First-principles data

Within HSE06 ΔSCF on r2SCAN+rVV10 geometries, an N atom (in C8H25HfN4; bonded to H, 2 C and Hf; donating 2 H bonds to O) of reacted Hf(NMe2)4 (turned into C8H25HfN4 (with H from the slab, on O)) on 4H-SiC(0001) surface with one OH bonded to each topmost Si atom (1.02 nm⁻² coverage) (remark: its lab check passed, but had no case like this; an idealized termination; other products may be lower) is found to have a core-level N 1s binding energy (from the vacuum level of the adsorbate-free surface, calibrated to one measured line) of 405.08 eV.

Within r2SCAN+rVV10, an m-Hf0.5Zr0.5O2 (010) slab in vacuum (P21/c, 6 cation layers) (ordering: alternating Hf/Zr planes, biaxial strain: -1.5%, adsorbates: none) (remark: not checked against measurements) is found to have a mean bond length of O bound to 2 cations (at the face with the higher vacuum level) of 1.97 Å, a mean Bader charge of O bound to 2 cations (at the face with the higher vacuum level) of -1.24 e, a mean bond length of O bound to 4 cations (at the face with the higher vacuum level) of 2.21 Å and a mean Bader charge of O bound to 4 cations (at the face with the higher vacuum level) of -1.37 e.

A ruthenium-for-gallium substitution (Ru_Ga) in zinc-blende gallium arsenide (F-43m) (charge state +1) was studied in PBEsol (remark: from a small supercell, whose images affect the defect strongly), where its on-site force constant of Ru (in any direction) equals 17.1 eV/Å².

Ta(CH2)(CH3)* dissociation to Ta(CH3)* + CH2* on TaSi2(10-12)-Si was studied in harmonic transition-state theory on r2SCAN+rVV10//rev-vdW-DF2 (remark: the same calculation in rev-vdW-DF2 missed its lab check on barriers; the surface itself rearranges), where its log10 of the backward rate constant in s⁻¹ (300 °C, per site at unit coverages) equals 3.8.

The reaction O-H* + HfCp(NMe2)3 → O-Hf(C5H5)(NMe2)2* + HNMe2 (HfCp(NMe2)3 = (cyclopentadienyl)tris(dimethylamido)hafnium) at a full inhibitor layer of bis(dimethylamino)dimethylsilane (bound by SiMe2(NMe2)2 + H* → SiC4H12N* + C2H7N; 2.1 per nm²) on amorphous SiO2 with 4.1 OH/nm² (1.45 nm² supercell, gas pressure 10 Pa) was studied in transition-state theory on ωB97M-V//r2SCAN+rVV10 (remark: not checked against measurements; an unconfirmed saddle; includes a rearrangement of the surface; one patch of a glass that a learned potential made; the slab has a lower form; with estimated vibrations), where its log10 of the net rate per site in s⁻¹, ignoring competing reactions (150 °C) equals -1.6, its log10 of the net rate per site in s⁻¹, ignoring competing reactions (250 °C) equals -2.4 and its log10 of the net rate per site in s⁻¹, ignoring competing reactions (350 °C) equals -2.8.

RhTaSi (Pnma) (DFT-r2SCAN optimised structure, b0 < a0 < c0) was studied in r2SCAN + SOC, where its ballistic conductance per area (across the (001) plane) equals 0.121 ×10¹⁵ S/m², its ballistic conductance per area (across the (100) plane) equals 0.126 ×10¹⁵ S/m², its ballistic conductance per area (across the (010) plane) equals 0.152 ×10¹⁵ S/m², its ballistic conductance per area (across the (110) plane) equals 0.145 ×10¹⁵ S/m², its ballistic conductance per area (across the (101) plane) equals 0.122 ×10¹⁵ S/m² and its ballistic conductance per area (across the (011) plane) equals 0.148 ×10¹⁵ S/m².

Within HSE06 on r2SCAN geometries, an O atom (bonded to 1 In, 1 Ga and 2 Zn; 3.23 Å from the defect) at an O vacancy holding two H (charge +2; as one H on metal and a hydroxyl; the missing O was bonded to 1 Ga and 2 Zn; nearest metals Ga at 1.8 Å, Zn at 1.9 Å, Zn at 2.9 Å, Ga at 3.3 Å and Zn at 3.4 Å) in amorphous indium gallium zinc oxide with an atomic ratio of In:Ga:Zn = 1:1:4 (remark: such values missed their lab check; a learned potential made the glass) is found to have a quadrupole coupling C_Q of ¹⁷O of -3.04 MHz.

Within ωB97M-V/SMD//B3LYP-D4 with no outer waters, aqueous [Au(C2H8N2)(H2O)2]³⁺ (square planar, singlet, ligand bound by 2 amine N; ligand, in any protonation state: ethylenediamine) is found to have a Wiberg bond order from Au to the ligand's amine N of 0.54 and a Wiberg bond order from Au to water of 0.30.

Within r2SCAN+rVV10, SiHMe3 adsorbed on Ru(0001), with a full layer of H in fcc hollows (molecularly adsorbed at 0.99 per nm²) is found to have a net Bader charge on the adsorbate of -0.01 e and a work function change on adsorption of -0.29 eV.

Within r2SCAN-D4//ωB97X-D3(BJ), the gas-phase dissociative electron attachment e⁻ + GeMe(OH)2 → Ge(OH)2⁻ + CH3 (remark: not checked against measurements) is found to have a thermochemical threshold energy at 0 K of 0.80 eV.

Within CCSD(T)//ωB97X-D3(BJ), the gas-phase dissociative electron attachment e⁻ + HfCl3(NHMe) → HfCl3 + NHMe⁻ (remark: not checked against measurements) is found to have a thermochemical threshold energy at 0 K of 4.00 eV.

CH3C on CsCl-type RuSi(110) with mixed Ru/Si termination (slab area 0.97 × 10⁻¹⁴ cm² per cell) was studied in rev-vdW-DF2 (remark: not checked against measurements), where its mean formation energy per adsorbate (9.3 per nm², against CH4(g) and H2(g)) equals 2.27 eV and its mean formation energy per adsorbate (10.3 per nm², against CH4(g) and H2(g)) equals 2.43 eV.

Within r2SCAN-D4//ωB97X-D3(BJ), the gas-phase dissociative ionization e⁻ + ZrF4(PMe3) → ZrF4 + PMe3⁺ + 2 e⁻ (remark: not checked against measurements) is found to have a thermochemical threshold energy at 0 K of 8.37 eV.

gaseous Zn(C2H5)(acac) (acac: acetylacetonate) was studied in PBE0-D3(BJ), where its Zn-C distance (centre to ligand) equals 1.941 Å, its shortest Zn-O distance (centre to ligand) equals 1.943 Å, its longest Zn-O distance (centre to ligand) equals 1.953 Å, its intrinsic atomic orbital charge on the central Zn equals 1.33 e and its Bader charge on the central Zn equals 1.07 e.

bond scission in adsorbed H2O yielding OH* + H* on the Ni/Si termination of NiSi(010) (Miller indices for b < a < c) was studied in rev-vdW-DF2, where its O-H distance in the transition state (breaking bond) equals 1.23 Å, its magnitude of the transition state's imaginary frequency (rigid slab) equals 1136 cm-1, its net Bader charge on the adsorbate in the transition state equals -0.43 e and its zero-point correction to the forward barrier equals -0.14 eV.

Within PBE0-D3(BJ), gaseous ZrCl4(PMe3) is found to have a Zr-Cl distance (centre to ligand) of 2.359 Å, a Zr-P distance (centre to ligand) of 2.791 Å, an intrinsic atomic orbital charge on the central Zr of 1.20 e and a Bader charge on the central Zr of 2.37 e.

Within r2SCAN on r2SCAN+rVV10 geometries, hexagonal 2H-WSe2 (P63/mmc) with W sites 3.12% occupied by V (5.0×10²⁰ dopants/cm³) (bulk layered compound, periodic impurities in the neutral charge state, lattice vectors from r2SCAN+rVV10 before doping, SOC off) (remark: not checked against measurements) is found to have a Fermi level below the valence band edge (undoped host with as many holes in rigid bands) of 0.258 eV and a density of states at the Fermi level (undoped host with as many holes in rigid bands) of 4.2e+21 per eV per cm³.

Within RPBE ΔSCF on r2SCAN+rVV10 geometries, a Si atom (bonded to 4 F, and to Si of the surface) of intact adsorbed SiF4 on clean C54-TiSi2(001) (0.64 nm⁻² coverage) (remark: not checked against measurements; the thin slab distorts; the surface is metastable, as it has a lower form; a bond of the surface opens) is found to have a core-level Si 2p3/2 binding-energy shift (relative to Si bonded to 4 F in gaseous SiF4, after adding the adsorbate-free surface's work function) of -5.19 eV.

The reaction Ru(tmm)(CO)3 → Ru(tmm)(CO)2* + CO (Ru(tmm)(CO)3 = tricarbonyl(trimethylenemethane)ruthenium) at a full inhibitor layer of acetylacetone (enol) (bound by Hacac + NH2* → C5H7O2* + NH3; 3.4 per nm²), less one molecule per cell, on amorphous Si3N4 with 4.3 NH2 and 4.3 NH per nm² (1.16 nm² cell, gas at 10 Pa) was studied in transition-state theory on ωB97M-V//r2SCAN+rVV10 (remark: not checked against measurements; from a constrained structure, not a true saddle; its edge-sharing tetrahedra may be unusually reactive; one patch of a glass that a learned potential made; the slab has a lower form; with estimated vibrations), where its log10 of the net rate per site in s⁻¹, ignoring competing reactions (150 °C) equals -12.6, its log10 of the net rate per site in s⁻¹, ignoring competing reactions (250 °C) equals -10.2 and its log10 of the net rate per site in s⁻¹, ignoring competing reactions (350 °C) equals -8.6.

SiHCl2 on Si-terminated tetragonal WSi2(112) was studied in optB88-vdW//rev-vdW-DF2 (remark: the same calculation in rev-vdW-DF2 missed its lab check; some starts fell apart, so it may be short-lived), where its formation energy (against HCl(g), SiH4(g) and H2(g)) equals -2.75 eV.

interstitial Cs in amorphous SiO2 (q = +1, cell-to-cell mean) was studied in r2SCAN (remark: a learned potential made the glass), where its Bader charge of Cs (at the transition state of migration) equals 0.90 e, its net spin moment (at the transition state of migration) equals 0 μB, its distance from Cs to its nearest atom (at the transition state of migration) equals 2.73 Å and its strain energy of the glass (at the transition state of migration) equals 0.97 eV.

Within HSE06 on r2SCAN geometries, an In atom (neighbours O at 2.08, 2.10, 2.12, 2.17 and 2.18 Å; nearest metal In at 3.09 Å; 4.69 Å from the defect) at an O vacancy (charge +1; the missing O was bonded to 4 Zn; nearest metals Zn at 1.8 Å, Zn at 1.8 Å, Zn at 1.9 Å, Zn at 2.1 Å and Ga at 3.4 Å) in amorphous indium gallium zinc oxide with an atomic ratio of In:Ga:Zn = 5:1:6 (remark: not checked against measurements; a learned potential made the glass; it may ionize in a larger cell; this method's Ga and In couplings were 30 to 70% too small in two measured radicals; the isotropic part lacks core polarization; this form is never the stable one in HSE06) is found to have an isotropic ¹¹⁵In hyperfine coupling of 108 MHz, a principal ¹¹⁵In hyperfine value (smallest in size) of 105 MHz, a principal ¹¹⁵In hyperfine value (middle in size) of 105 MHz and a principal ¹¹⁵In hyperfine value (largest in size) of 115 MHz.

The reaction HfCl3* + F* + SiCl4(g) → HfCl4* + SiFCl3(g) at a top Hf atom (originally bonded to 5 F and 1 O) on amorphous HfO2 surface with an F coverage of 6.7 nm⁻² (periodic surface cell, 1.19 nm² in area) was studied in HSE06-D3(BJ)//r2SCAN+rVV10 (remark: not checked against measurements; a state may be metastable; one patch of a glass that a learned potential made; the surface is metastable, as it has a lower form), where its reaction energy of the ligand's uptake equals -0.37 eV.

Within transition-state theory on r2SCAN+rVV10, MoOCl4 adsorbed on a full inhibitor layer of butylphosphonic acid (bound by BuPO3H2 → PC4H10O3* + ½ H2; 5.9 per nm²), less one molecule per cell, on bare Mo(110) (1.54 nm² cell, gas at 10 Pa) (remark: not checked against measurements; each molecule is taken to wait as the bound ion; the adsorbed precursor is ionized, so this holds only at about one per cell; the reference layer relaxed to a lower form; with estimated vibrations) is found to have a log10 of the equilibrium fractional coverage by the intact molecule, ignoring reactions (400 °C) of 0.0.

Within rev-vdW-DF2 on r2SCAN+rVV10 geometries, the reaction Si-O + NH3 → Si-NH2 + H-O of one molecule with one Si-O bond in Si4O5N2 (amorphous) (for the bond that gave the lowest TS in the search) (remark: barely checked against measurements; a learned potential made the glass; probably about 0.2 eV too low, to judge by coupled cluster on molecules) is found to have an activation barrier (from the molecule's lowest state beside the bond) of 0.54 eV.

the gas-phase dissociative electron attachment e⁻ + SnCl(NMe2) → Sn(NMe2)⁻ + Cl was studied in PBE0-D3(BJ)//ωB97X-D3(BJ) (remark: not checked against measurements), where its thermochemical threshold energy at 0 K equals 3.40 eV.

the gas-phase dissociation SiCl2BrI → SiCl2Br + I was studied in CCSD(T)//ωB97X-D3(BJ) (remark: not checked against measurements), where its bond dissociation energy at 0 K equals 3.01 eV.

The reaction AlCl3 → AlCl2* + Cl* at a full inhibitor layer of aniline (bound by aniline → C6H6N* + ½ H2; 2.0 per nm²), less one molecule per cell, on W (110), bare (1.48 nm² supercell, gas pressure 10 Pa) was studied in transition-state theory on rev-vdW-DF2//r2SCAN+rVV10 (remark: not checked against measurements; the product can fall back, so it assumes a further step that takes 1 s; with estimated vibrations), where its log10 of the net rate per site in s⁻¹, ignoring competing reactions (150 °C) equals 3.0, its log10 of the net rate per site in s⁻¹, ignoring competing reactions (250 °C) equals 2.5 and its log10 of the net rate per site in s⁻¹, ignoring competing reactions (350 °C) equals 2.1.

Within PBEsol + Boltzmann transport with a constant mean free path, Ir5TiMg2B2 (P4/mbm) (r2SCAN lattice parameters and atomic positions) (remark: not checked against measurements) is found to have a transverse orbital magnetoresistance Δρ/ρ (averaged over three axes, with field times mean free path at 100 T nm) of 2.8 %, a transverse orbital magnetoresistance Δρ/ρ (averaged over three axes, with field times mean free path at 1000 T nm) of 58 %, a longitudinal orbital magnetoresistance Δρ/ρ (averaged over three axes, with field times mean free path at 100 T nm) of 1.1 % and a longitudinal orbital magnetoresistance Δρ/ρ (averaged over three axes, with field times mean free path at 1000 T nm) of 20 %.

gaseous InMe(nPr)⁺ (singlet, cation of: methyl(propyl)indium) was studied in ωB97X-D3(BJ), where its zero-point energy equals 3.539 eV.

Within rev-vdW-DF2 on r2SCAN+rVV10 geometries, the reaction Si-CH3 + NH3 → Si-NH2 + CH4 of one molecule with one Si-CH3 bond in Si36N22C28H54 model of a-SiCN:H at 39 at% H (single site chosen for a low-energy transition state: bond length 1.87 Å, Si under attack with 2 N and 2 C neighbors, departing C with 3 H and 1 Si neighbors and angles to the bond of 109°, 110° and 114°) (remark: the same calculation in r2SCAN+rVV10 missed its lab check on reaction energies; the glass is a bond-switching model) is found to have a reaction energy (from the free gas and the empty glass, with the by-product removed to the gas, negative if favourable) of -0.86 eV.

the reaction cyclo[CH(SiH3)CHCHCHCH]* → (Cp)* + SiH3* on Si-terminated NiSi2(111) was studied in harmonic transition-state theory on optB88-vdW//rev-vdW-DF2 (remark: the same calculation in rev-vdW-DF2 missed its lab check on barriers), where its log10 of the forward rate constant in s⁻¹ (200 °C) equals -1.1, its log10 of the forward rate constant in s⁻¹ (300 °C) equals 1.5, its log10 of the forward rate constant in s⁻¹ (400 °C) equals 3.3, its log10 of the backward rate constant in s⁻¹ (300 °C, per site at unit coverages) equals -2.0 and its log10 of the reaction probability per collision from the gas (300 °C) equals -5.3.